Calculated properties

low quartz (silicon dioxide), Mg_Si–Na_i, most stable geometry for each charge state / DFT-HSE06 (remark: depends on the cell's size; not checked against measurements) / defect relaxation volume for q = 0 37.3 Å³
IGZO (InGaZnO4) [P2/m], Si_Ga–V_In, cations ordered, In site, first shell of 6 O with mean distance 2.19 Å, m_tot = 2 μB at q = 0 and 1 μB at q = -1 / DFT-r2SCAN (remark: one charge is never the lowest (negative U); the same atoms are lower as another defect; from an extrapolated curve; such barriers missed their lab check, and real ones can be far lower) / classical electron capture barrier at charge 0 from the configuration coordinate diagram 0.80 eV / Marcus barrier for electron capture in charge state 0 0.88 eV / classical activation energy for hole capture at charge -1, from the CC diagram 0.02 eV / hole capture barrier from Marcus theory (initial charge state -1) 0.02 eV
gaseous La(NH2)(NMe2)2, name: amidobis(dimethylamido)lanthanum / ωB97M-V//ωB97X-D3(BJ) (remark: not checked against measurements) / IE_v 7.31 eV / IP_ad 6.65 eV / electron affinity at the fixed neutral geometry 0.04 eV / adiabatic electron affinity Eea 0.19 eV / E(neutral) − E(anion) at the anion's equilibrium geometry 0.35 eV
W(001)/o-Hf0.5Zr0.5O2/W(001) heterostructure with excess O at an areal density of 6.0 nm⁻², W atom (bonded to 1 H at 1.84 Å and 11 W at 2.67 to 3.19 Å; bonded to the added H; 3.2 Å into the electrode from the electrode's outer plane that the polarization points away from) at interstitial H (3.1 Å into the electrode from the electrode's outer plane that the polarization points away from) in a stack / DFT-r2SCAN (remark: one small model of the interface; the stack has a lower, rebuilt form) / Bader atomic charge QB(W) in the electronic ground state 0.06 e
beta-silicon nitride [P6_3/m], Ta_i center, total spin moment of 0 μB in the -1 charge state and 1 μB in the -2 charge state, with a metastable structure in the -1 charge state / DFT-r2SCAN (remark: one charge is never the lowest (negative U); a lower electronic state was found; the same atoms are lower as another defect; such energies were too low in their lab check) / vertical emission energy for radiative electron capture at charge state -1 1.17 eV / vertical photoionisation energy for electron release from charge state -2 2.27 eV / photon energy of vertical emission on hole capture at charge -2, if radiative 2.71 eV / Franck-Condon photoionization energy for hole release from charge -1 3.82 eV
thermal ALD of Mo on Mo(111) using MoOCl4 and NH3, doses: 10 Pa for 2 s then 100 Pa for 10 s, with 5 s purges / a mean-field microkinetic model on rev-vdW-DF2 (worse than guessing on published processes) (remark: this model missed its lab check; saturation is unsure, as dense layers rebuild the surface; no growth of Mo, with solid MoN favoured; that may be false, as this functional puts deposition too far uphill) / net areal density of Mo atoms added per cycle at 200 °C -0.019 atoms/nm²
Si2N2O (amorphous, surface groups per nm²: 1.7 NH2, 3.4 OH, 3.4 NH), etch step (*NH)2(*O)Si(OH) + HF(g) + HF(g) → (*NH)(*O)SiF(OH) + *NH2 + HF(g) (HF breaking the Si-N back bond, with a second HF as the proton's relay), Si center, neighbors before reaction O (1.62 Å), O (1.66 Å), N (1.70 Å) and N (1.73 Å), scission of the 1.73 Å bond, 1.18 nm² cell / r2SCAN+rVV10 (remark: one patch of a glass that a learned potential made; one site of one small amorphous model; the surface is metastable, as it has a lower form) / ZPE correction to Ea (adsorbed state → TS) 0.13 eV / ΔZPE (separated reactants → TS) 0.22 eV / zero-point contribution to the pre-reaction co-adsorption energy of the two molecules 0.09 eV
first transition state in the aqueous cleavage of the Si-Si bond of Si(OH)3-Si(SiH3)(GeH3)2 (a cluster model of SiGe) by water, 3 further explicit waters, in pure water, associative path; at this point: Si-O forms / B3LYP-D4/C-PCM / Si(central)–Si(leaving) bond length 2.342 angstrom / modulus of the imaginary frequency ωi 109 cm^-1 / length of the forming Si–O bond 2.293 angstrom / angle of the bond being formed to the leaving-group bond 83 deg
H diffusion toward the bulk at the (0001) face of Co in its ferromagnetic state, at 10.5 H nm⁻² (5 in the cell), for the most weakly bound adatom with the others left on the surface: lowest-energy surface site → lowest-energy site down to 2.15 Å, tunneling ignored / RPBE + harmonic transition-state theory on rescaled rev-vdW-DF2 geometries and vibrations (remark: not checked against measurements) / rate constant at 200 °C expressed as log₁₀(k/s⁻¹) 4.8 / rate constant at 300 °C expressed as log₁₀(k/s⁻¹) 6.3 / rate constant at 400 °C expressed as log₁₀(k/s⁻¹) 7.3
PF3 adsorbed on the P-precovered (7.9 nm⁻²), Al/Rh-terminated RhAl(110) surface, in-plane cell area 1.01 nm² / rev-vdW-DF2 (remark: this method missed its lab check on clean surfaces; the layer has a lower arrangement that the search missed; the search may have missed a lower arrangement of the layer; it binds differently on the clean surface) / adsorption energy difference from the bare surface (positive if weaker) 1.34 eV
amorphous Ga2O3, O atom (bonded to 3 Ga; 3.17 Å from the defect) at an O vacancy (charge +2; the missing O was bonded to 3 Ga; nearest metals Ga at 2.4 Å, Ga at 2.7 Å, Ga at 2.8 Å, Ga at 3.0 Å and Ga at 3.0 Å) / LAK on r2SCAN geometries (remark: such values missed their lab check; a learned potential made the glass) / C_Q(¹⁷O) 5.15 MHz
m-HfO2(-111) surface without adsorbates, band of the antisymmetric Hf-O stretch of O bonded to four Hf (mixed with the antisymmetric Hf-O stretch of O bonded to three Hf; one mode per cell) at the reacting site after the step HfCl4 → HfCl3* + Cl*, in-plane cell area of 1.3 nm² / DFT-PBEsol (remark: the product may have lower forms) / mean bond distance of the stretching bonds 2.231 angstrom